First-principles data

Crystal; Symmetry; System; Theory; Formation energy [eV per atom]
Ag2GeHgS4; Pc; -; r2SCAN+rVV10; -0.3
Li14Nb14O42Zn; R3; spin-unpolarized; r²SCAN; -2.7
CuIn2PSe2; I-4m2; -; HSE06+D3; -0.5
Ca2Cl3F; Ibam; -; r2SCAN+rVV10; -3.1
LaSbOSe2; P4/nmm; -; rev-vdW-DF2; -1.8
Ni12CuGe3; P4/mmm; -; r²SCAN; -0.2
Sc4YZr; Amm2; -; GGA-PBEsol; 0.0
Ag4VO4; I-4; -; r²SCAN; -1.1
Al7BiO48Ta16; Fmmm; spin-unpolarized; r²SCAN; -3.0
FeGe2Rh4; I4/mmm; -; r²SCAN; -0.3
1T-TaTe2; P-3m1; -; rev-vdW-DF2; -0.3
Br9CsZr2; P2/c; -; r2SCAN+rVV10; -1.7
La2O7SrW; P21/c; -; r²SCAN; -3.3
AlC3Zr4; P63/mmc; -; r²SCAN; -0.9
OSr6Zn2; P21/c; -; r2SCAN+rVV10; -0.7
BaCaHgTe3; Cmcm; -; r2SCAN+rVV10; -1.4
Mo15O48TaY16; P-1; -; HSE; -2.7
CrO3Y; Pnma; -; r2SCAN+rVV10; -3.3
AsCdGaS; R3m; -; r2SCAN+rVV10; -0.6
Ga2SnO4; Ama2; -; r²SCAN; -1.8
I16LaO80Pr15; C2; -; r²SCAN; -1.6
Cr7Mg16N24S; Pm; -; r²SCAN; -0.8
Sr2LaGa11O20; Cm; -; r2SCAN+rVV10; -2.4
Al7BGa24N32; P1; -; r2SCANh; -0.9
F6GeNi; R-3; -; r2SCAN+U; -2.6
Al2MgN4Sn; Pmn21; -; r²SCAN; -1.0
As7In8MoS32; I-4; -; r2SCAN+rVV10; -0.3
Ho5Tl4; P63/mcm; -; r²SCAN; -0.5
In2OY5; Pnma; -; r2SCAN+rVV10; -1.1
Er2MgSe4; Fd-3m; -; r2SCAN+rVV10; -2.0
Ti5GeSb2; I4/mcm; -; r²SCAN; -0.7
RuAl3; P42/mnm; -; r2SCAN+rVV10; -0.5